Calculated properties

crystal; system; functional; remark; result
bare W(110); "reaction [C6H5FN]* + MoCl5 → Cl* + [C6H5FN]MoCl4* at a full inhibitor layer of FC6H4NH2 (bound by FC6H4NH2 → C6H5NF* + ½ H2; 2.7 per nm²), 1.48 nm² cell, gas at 10 Pa"; transition-state theory on rev-vdW-DF2//r²SCAN+rVV10; "not checked against measurements; each molecule is taken to wait as the bound ion; from a constrained structure, not a true saddle; with estimated vibrations"; log10 of the backward rate constant (s⁻¹) at 400 °C 4.3
bare Mo(110) slab; "reaction [C6H13S]* + MoCl5 → Cl* + [C6H13S]MoCl4* at a full inhibitor layer of hexanethiol (bound by HexSH → C6H13S* + ½ H2; 5.9 per nm²), at a gas pressure of 10 Pa, in a 1.54 nm² simulation cell"; transition-state theory on r²SCAN+rVV10; "not checked against measurements; each molecule is taken to wait as the bound ion; from a constrained structure, not a true saddle; the adsorbed precursor is ionized, so this holds only at about one per cell; the top may be a constrained point on the way into the layer; with estimated vibrations"; "Arrhenius activation energy Ea with the adsorbed state as initial state, T = 400 °C 2.19 eV; log10 A (s⁻¹), reaction from the adsorbed state, 400 °C 12.2; log k (base 10, k in s⁻¹) for the surface reaction from the adsorbed state at 400 °C -4.2; log10 of the forward turnover frequency in s⁻¹ at 400 °C, neglecting the reverse reaction -7.1"
bare Ru(0001); "reaction [C5H6O2]H* + CoCp2 → [C5H6O2]Co(C5H5)* + CpH (CoCp2 = bis(cyclopentadienyl)cobalt) at a full inhibitor layer of acetylacetone (enol) (bound by Hacac → C5H7O2* + ½ H2; 2.5 per nm²), 1.57 nm² cell"; optB88-vdW//r²SCAN+rVV10; not checked against measurements; "apparent activation energy relative to the separated reactants 0.99 eV; activation barrier relative to the adsorbed state 2.10 eV; reaction energy with the products still adsorbed, referenced to the separated reactants -0.05 eV; reaction energy from the separated reactants to the separated products 0.45 eV"
amorphous SiO2 with 4.1 OH per nm²; "dicarbonyl(cyclopentadienyl)cobalt adsorbed on a full inhibitor layer of (dimethylamino)trimethylsilane (bound by SiMe3(NMe2) + H* → SiC3H9* + C2H7N; 2.8 per nm²), less one molecule per cell,, 1.45 nm² cell"; optB88-vdW//r²SCAN+rVV10; "not checked against measurements; one patch of a glass that a learned potential made; the slab has a lower form"; molecular ΔE_ads (negative for binding) -0.84 eV
bare Co(0001) slab; "reaction Hf(OiPr)4 → C12H27HfO4* + H* (by C-H scission; Hf(OiPr)4 = tetraisopropoxohafnium), at a gas pressure of 10 Pa, in a 1.47 nm² simulation cell"; transition-state theory on optB88-vdW//r²SCAN+rVV10; "r2SCAN+rVV10 missed its lab check on sticking probabilities; with estimated vibrations"; "Arrhenius activation energy Ea with the adsorbed state as initial state, T = 250 °C 0.77 eV; log k (base 10, k in s⁻¹) for the surface reaction from the adsorbed state at 250 °C 5.9; log10 of the backward rate constant (s⁻¹) at 250 °C 8.1; log10 γ (γ = reaction probability per collision) at 250 °C 0.0"
TiN(111), with a full layer of O in the places of the next N, and H on one O in three; bis(acetylacetonato)dioxomolybdenum adsorbed, 1.62 nm² cell; transition-state theory on r²SCAN+rVV10; "not checked against measurements; includes a rearrangement of the surface"; "Arrhenius activation energy of molecular desorption at 250 °C 1.70 eV; log10(A_des / s⁻¹) for molecular desorption at 250 °C 20.6; log10 of the molecular desorption rate constant in s⁻¹ at 150 °C 0.3; log10 of the molecular desorption rate constant in s⁻¹ at 250 °C 4.2; log10 of the molecular desorption rate constant in s⁻¹ at 350 °C 6.8; log10 of the molecular desorption rate constant in s⁻¹ at 450 °C 8.7"
bare Cu(111) slab; "reaction HfCl4 → HfCl3* + Cl* at a full inhibitor layer of thiophene (bound by thiophene → C4H3S* + ½ H2; 4.7 per nm²), less one molecule per cell,, at a gas pressure of 10 Pa, in a 1.48 nm² simulation cell"; transition-state theory on rev-vdW-DF2//r²SCAN+rVV10; "not checked against measurements; an unconfirmed saddle; the inhibitors move aside, over an unknown barrier; the product can fall back, so it assumes a further step that takes 1 s; with estimated vibrations"; "lg(r_net / s⁻¹) per site, competing pathways excluded, T = 150 °C -10.7; lg(r_net / s⁻¹) per site, competing pathways excluded, T = 250 °C -11.0; lg(r_net / s⁻¹) per site, competing pathways excluded, T = 350 °C -11.1"
F-terminated amorphous HfO2 (6.7 F nm⁻²); reaction MoCl5 → MoCl4* + Cl*, A = 1.19 nm² per cell; rev-vdW-DF2//r²SCAN+rVV10; "not checked against measurements; one patch of a glass that a learned potential made; the slab has a lower form"; annealed-surface reaction energy, separated reactants to adsorbed products -1.72 eV
H-capped silicon (100)-(2×1) surface, one H on each atom of the dimers; tetraisopropoxohafnium adsorbed, A = 2.36 nm² per cell; ωB97M-V//r²SCAN+rVV10; not checked against measurements; molecular ΔE_ads (negative for binding) -0.92 eV
native oxide of molybdenum, modeled as amorphous MoO3 with 4.1 OH per nm²; "reaction [C4H10O3P]* + Ru(tmm)(CO)3 → [C4H10O3P]Ru(tmm)(CO)2* + CO (Ru(tmm)(CO)3 = tricarbonyl(trimethylenemethane)ruthenium) at a full inhibitor layer of butylphosphonic acid (bound by BuPO3H2 + OH* → PC4H10O3* + H2O; 3.4 per nm²), less one molecule per cell,, at a gas pressure of 10 Pa, in a 1.46 nm² simulation cell"; transition-state theory on HSE06-D3(BJ)//r²SCAN+rVV10; "not checked against measurements; a structure isn't fully relaxed; from a constrained structure, not a true saddle; its electronic state is in doubt; may be too low, as electrons probably enter the slab's coarsely sampled conduction band; one patch of a glass that a learned potential made; the reference layer relaxed to a lower form; with estimated vibrations"; "lg(r_net / s⁻¹) per site, competing pathways excluded, T = 150 °C -18.2; lg(r_net / s⁻¹) per site, competing pathways excluded, T = 250 °C -14.8; lg(r_net / s⁻¹) per site, competing pathways excluded, T = 350 °C -12.5"
NH2/NH-terminated amorphous Si3N4 (4.3 NH2/nm², 4.3 NH/nm²); reaction N-H* + Rh(acac)3 → N-Rh(acac)2* + Hacac (Rh(acac)3 = tris(acetylacetonato)rhodium), at a gas pressure of 10 Pa, in a 2.33 nm² simulation cell; transition-state theory on ωB97M-V//r²SCAN+rVV10; "r2SCAN+rVV10 missed its lab check on sticking probabilities; a lower path may exist; its edge-sharing tetrahedra may be unusually reactive; one patch of a glass that a learned potential made; the slab has a lower form"; "Arrhenius activation energy Ea with the adsorbed state as initial state, T = 250 °C 1.62 eV; log k (base 10, k in s⁻¹) for the surface reaction from the adsorbed state at 250 °C -3.3; log10 of the backward rate constant (s⁻¹) at 250 °C 6.3; log10 γ (γ = reaction probability per collision) at 250 °C -12.4"